* CoPdNi2 (I-4m2), neutral O interstitial, 32-atom cell: GGA-PBEsol electronic density of states near the Fermi level (within about 0.4 eV) 1.265 states/eV per atom, spin polarization ratio near the Fermi energy -63.00 %, highest spin moment of any atom 1.861 Bohr magnetons
* monoclinic Au₃InGaSn (P2₁/m), neutral Vac_Au center (next to 3 Au, 3 Ga, 3 In and 1 Sn), 24-atom cell: r²SCAN electronic density of states near the Fermi level (within about 0.4 eV) 0.339 states/eV per atom